DFT results

At the DFT (r2SCAN) level, tetragonal Nb-Ag-Zn compound NbAg4Zn5 in P4/mmm shows a resistivity times mean free path along worst axis of 14.3 ×10⁻¹⁶ Ω m².